amorphous Si44N62H26 (a model of SiN:H at 20 at.% H concentration), reaction Si-H + H2 → Si-H + H2 of one molecule with one Si-H bond, one typical site, r(Si–H) = 1.47 Å, CN of attacked Si = 1 H + 3 N, CN of leaving H = 1 Si
functional: PBE0-D3(BJ) on r2SCAN+rVV10 geometries
remark: not checked against measurements; the glass is a bond-switching model
energy of the molecule beside the bond before it reacts (relative to the free gas and the empty glass): -0.09 eV

near-interfacial (V_In + 3 H) defect in the a-Al2O3/bixbyite In2O3(001) heterostructure, depth into In2O3 (bixbyite) from interface 1: 3.7 Å
functional: HSE06 hybrid DFT
remark: one site in one model; not checked against measurements
passivation reaction energy (negative if exothermic) exchanging atoms with H2 molecules (Fermi level at mid-gap of bixbyite In2O3): -8.06 eV

gaseous TaF5(OMe2)⁻, doublet, anion of: (dimethyl ether)pentafluorotantalum
functional: ωB97X-D3(BJ)
largest F-Ta-O angle: 176 degrees

ZnGaInO4 (P2/m, No. 10), aluminum-zinc pair (Al(Ga)–Zn(Ga)), Ga and Zn ordered in rows, charge 0, spin 1/2, about Cs symmetry, nucleus: Al with 5 O at 1.81 to 1.93 Å, part of the defect, 1.84 Å from the atom with the most spin
functional: DD-PBE0 on HSE06 geometries
quadrupole coupling eQVzz/h of ²⁷Al: 5.28 MHz
net spin on the atom (in its Voronoi cell): -0.011 electrons

Mg on W's site in free-standing monolayer 2H-WSe2
functional: HSE06 hybrid DFT
remark: not checked against measurements
formation energy when neutral (from hcp Mg and bcc W): 2.83 eV

pseudomorphic Ru on Ni(100)
functional: RPBE
remark: the same calculation in r2SCAN+rVV10 missed its lab check on wetting; the program warned about an electronic state
energy per atom to bury the first monolayer under the substrate's top layer: -0.12 eV

amorphous indium-zinc oxide (1:1 In:Zn), O atom (neighbours Zn at 1.92 Å (which has 4 O), Zn at 1.92 Å (4 O), In at 2.24 Å (5 O), In at 2.44 Å (6 O)), quenched structure 2, no defects, broadening of 1 eV, energy axis shifted so the ZnO peak matches experiment
functional: LAK with a full core hole on r2SCAN geometries
remark: such values missed their lab check; a learned potential made the glass
onset of the O K-edge absorption (where the cross-section reaches 0.25 Mb): 531.64 eV
centroid of the O K-edge absorption (over 528 to 548 eV): 538.33 eV
peak energy of the O K-edge absorption (1st of 3 peaks): 533.6 eV
peak energy of the O K-edge absorption (2nd of 3 peaks): 535.5 eV
peak energy of the O K-edge absorption (3rd of 3 peaks): 545.1 eV

amorphous Si3N4 surface with 4.3 NH2 nm⁻² and 4.3 NH nm⁻², reaction NH2* + AcOH → OAc* + NH3 (AcOH = acetic acid), cell footprint 1.16 nm²
functional: r2SCAN+rVV10
remark: not checked against measurements; its edge-sharing tetrahedra may be unusually reactive; one patch of a glass that a learned potential made; the slab has a lower form
reaction energy (from the separated reactants to the adsorbed products): -1.01 eV
reaction energy (from the separated reactants to the separated products): -0.68 eV
desorption energy of the gaseous product: 0.33 eV

antipolar orthorhombic (Pbca) HfO2 with Ce on 6.25% of the cation sites, clamped to the polar phase's (111) plane at +2% biaxial strain, in its own lowest orientation, one quasi-random Hf30Ce2O64 cell
functional: r2SCAN+rVV10
remark: not checked against measurements
energy relative to the polar Pca21 film: -9.3 meV per formula unit

phosphorus impurity in the Σ = 5 (001) twist grain boundary of bcc molybdenum, replacing Mo, 1.01 solute atoms per nm²
functional: r2SCAN meta-GGA
shortest P-Mo distance: 2.49 Å
Bader charge of the P solute: -1.14 e
expansion normal to the boundary, relative to the clean one: -0.02 Å

gas-phase dissociative ionization e⁻ + BH3(py) → BH2(py) + H⁺ + 2 e⁻, py: pyridine
functional: r2SCAN-D4//ωB97X-D3(BJ)
remark: not checked against measurements
thermochemical threshold energy at 0 K: 16.44 eV

gas-phase dissociation Hf(EtCp) → Hf + EtCp
functional: ωB97M-V//ωB97X-D3(BJ)
remark: not checked against measurements; an atom's spin-orbit lowering may be too small
bond dissociation energy at 0 K: 4.16 eV

Cl substituting for Ti at the (101) twin boundary in C54 TiSi2, one solute atom per 0.80 nm², with a the shortest axis and c the longest
functional: DFT (PBEsol)
remark: not checked against measurements; the solute relaxes over 1 Å off that site
segregation energy from a substitutional site in bulk TiSi2 (negative if bound) (most stable site): -0.34 eV

reaction Ni(Me-amd)2* → Ni(CH3NC(CH3)NCH2)(Me-amd)* + H* on Ni-terminated δ-Ni2Si(100) (axes b < a < c), Me-amd: N,N'-dimethylacetamidinate
functional: r2SCAN+rVV10//rev-vdW-DF2
remark: this method puts whole depositions too far uphill
reaction energy (each species adsorbed separately): -0.01 eV

amorphous oxide with a metal composition of In:Ga:Zn = 1:2:1, O atom (bonded to 1 In and 2 Ga at 1.86 to 2.14 Å), non-defective cell, melt-quench realization 4
functional: r2SCAN with semicore states
remark: such values missed their lab check; a learned potential made the glass
quadrupole coupling C_Q of ¹⁷O: 6.55 MHz

low quartz (SiO2), aluminum-copper pair (Al(Si)–Cu(i)), charge -1, spin 1/2, about C2 symmetry, nucleus: Cu with 2 O at 2.07 Å and 1 Si at 2.30 Å, part of the defect and with the most spin
functional: r2SCAN on HSE06 geometries
remark: this charge is never the stable one
net spin on the atom (in its Voronoi cell): 0.323 electrons

cluster of 4 Mn atoms on the bare TiN(100) surface, lowest-energy flat-lying configuration
functional: r2SCAN+rVV10
shortest Mn-Mn distance within the cluster: 2.67 Å
shortest distance to a surface N atom: 2.04 Å
net Bader charge on the cluster: 0.54 e
net Hirshfeld spin moment on the cluster: 0.0 μB
adhesion energy against the free cluster frozen in this shape (positive if bound): 6.83 eV

amorphous oxide with a metal composition of In:Ga:Zn = 1:3:2, O vacancy (charge +1; the missing O was bonded to 1 In and 3 Ga; nearest metals Ga at 1.6 Å, Ga at 1.8 Å, Ga at 2.3 Å, In at 2.4 Å and Ga at 3.2 Å)
functional: LAK on r2SCAN geometries
remark: not checked against measurements; a learned potential made the glass; this form is never the stable one in HSE06
standard deviation of the whole ESR pattern from In, Ga and H hyperfine splittings: 35.5 mT
standard deviation of the whole ESR pattern from In, Ga and H hyperfine splittings (without the nucleus that adds most): 23.7 mT
participation ratio of the spin (as a share of a cell of about 170 atoms): 0.055

C (Fd-3m, No. 227), boron-magnesium pair (B(C)–Mg(C)), most stable configuration of each charge state
functional: HSE06 hybrid DFT
transition level above the valence band top at a hydrostatic volume change of -1.5% (+1/0): 1.332 eV
transition level above the valence band top at a hydrostatic volume change of +1.5% (+1/0): 1.314 eV
transition level above the valence band top at -2% biaxial strain in the (001) plane in the most favourable orientation (+1/0): 1.097 eV
transition level above the valence band top at +2% biaxial strain in the (001) plane in the most favourable orientation (+1/0): 0.970 eV
transition level above the valence band top at -1% strain under uniaxial stress along [110] in the most favourable orientation (+1/0): 1.249 eV
transition level above the valence band top at +1% strain under uniaxial stress along [110] in the most favourable orientation (+1/0): 1.192 eV

hydroxyl-terminated monoclinic HfO2(-111) with 2.3 terminal and 2.3 bridged OH per nm², band of the bend of OH bonded to two Hf (the lower in wavenumber of 2 such; one mode per cell) at the reacting site before the step OH* + CF3COOH → O2CCF3* + H2O, cell covering 1.3 square nanometres
functional: rev-vdW-DF2
remark: not checked against measurements
infrared intensity (per cell, field normal to the surface): 29 km/mol

amorphous oxide with a metal composition of In:Ga:Zn = 4:2:3, 11 O atoms (those within 4 Å of the defect) at interstitial H (charge -1; as H on metal; nearest metals Zn at 1.6 Å, In at 2.1 Å, In at 2.9 Å, In at 3.0 Å and In at 3.1 Å)
functional: r2SCAN meta-GGA
remark: not checked against measurements; a learned potential made the glass; usually not the lowest form at this charge; without the cell's charged background, about 0.2 eV higher per unit of positive charge
mean initial-state O 1s binding-energy shift (relative to the same atoms without the defect): -0.16 eV

bare NiAl(110), C atom (bonded to 3 H and C; one of 3 alike) of intact adsorbed tBuNH2, coverage 1.08 per nm²
functional: RPBE ΔSCF on r2SCAN+rVV10 geometries
remark: its lab check passed, but had no case like this; the hole is probably overscreened in this small cell
core-level C 1s binding energy (from the Fermi level, calibrated to one measured line): 285.15 eV

adsorbed W monomer on Si(100)-(2×1) with one F at each end of every surface dimer, adsorbate–surface reactions permitted
functional: r2SCAN+rVV10
remark: this method missed its lab check; it reacts with the surface, and a lower structure may well be missing
binding energy against the free atom (positive if bound): 4.60 eV

gaseous Sn(C5H10NS2)2(tBu)2 (C5H10NS2 has SMILES CC(C)N(C)C(=S)[S-]), from the crystal with space group P2/c, 2 formula units per primitive cell
functional: rev-vdW-DF2
dipole moment: 2.15 D
mean Sn-S bond length: 2.606 Å
mean Sn-C bond length: 2.295 Å

bcc Fe, substitutional tin
functional: RPBE
remark: this method missed its lab check
change in formation energy at a hydrostatic volume change of -1.5%: 196 meV
change in formation energy at a hydrostatic volume change of +1.5%: -196 meV
change in formation energy at -2% biaxial strain in the (110) plane: 320 meV
change in formation energy at +2% biaxial strain in the (110) plane: -272 meV
change in formation energy at -1% strain under uniaxial stress along [100]: 39 meV
change in formation energy at +1% strain under uniaxial stress along [100]: -40 meV

H2 on Si0.5Ge0.5(100) whose Si–Ge dimers carry OH on Si and H on Ge, alternating sides along the row, coverage 0.82 × 10¹⁴ cm⁻², molecular state
functional: rev-vdW-DF2//r2SCAN+rVV10
remark: not checked against measurements; one random arrangement of the alloy
adsorption energy (negative if bound): -0.07 eV

gas-phase reaction SiCl3CH3 → CH3 + SiCl3
functional: RPBE//PBE0-D3(BJ)
remark: not checked against measurements
reaction enthalpy at 298 K: 338.2 kJ/mol

aqueous Si-Ge scission with HF2⁻ as the etching species (Si(GeH3)2F-GeH3 cluster for SiGe), 3 additional explicit H₂O, etchant at 1 mol L⁻¹, associative reaction path
functional: r2SCAN-D4/SMD//B3LYP-D4
remark: this method missed its lab check
Gibbs energy of the reactant complex relative to the separated reactants (25 °C): 22.7 kJ/mol
Gibbs energy of the first intermediate relative to the separated reactants (adduct, 25 °C): 21.7 kJ/mol
Gibbs energy of the second intermediate relative to the separated reactants (with the bond broken and a new group on the center, 25 °C): 55.5 kJ/mol
Gibbs energy of the product complex relative to the separated reactants (25 °C): -73.1 kJ/mol

Heusler Zn2AuAg
functional: r2SCAN meta-GGA
remark: not checked against measurements
share of the projected density of states at the Fermi level (Ag s orbitals): 10 %
share of the projected density of states at the Fermi level (Ag p orbitals): 10 %
share of the projected density of states at the Fermi level (Ag d orbitals): 5 %
share of the projected density of states at the Fermi level (Au s orbitals): 10 %
share of the projected density of states at the Fermi level (Au p orbitals): 13 %
share of the projected density of states at the Fermi level (Au d orbitals): 7 %

surface decomposition of SiH3I* to SiH3* + I* on the Si termination of CoSi2(111)
functional: RPBE//rev-vdW-DF2
energy of the transition state relative to the gas-phase reactant: 0.90 eV

clean Ru(0001), bis(ethylcyclopentadienyl)ruthenium adsorbed on a full inhibitor layer of 1,2-ethanedithiol (bound by ethanedithiol → C2H5S2* + ½ H2; 3.2 per nm²), cell footprint 1.57 nm²
functional: r2SCAN+rVV10
shortest distance from the molecule's C to an inhibitor's H: 2.37 Å
height of the precursor's Ru above the undisturbed layer's top heavy atom: 3.3 Å
net Bader charge of the adsorbed molecule: 0.00 e

the reaction Al(CH3CH(CH2)CH3)3* + Ta(CH3)3Cl2* → Al(CH3CH(CH2)CH3)3Cl* + Ta(CH3)3Cl* on Al-terminated Al3Ta(110)
functional: harmonic transition-state theory on rev-vdW-DF2
remark: this method missed its lab check on barriers
log10 of the backward rate constant in s⁻¹ (300 °C, per site at unit coverages): -1.8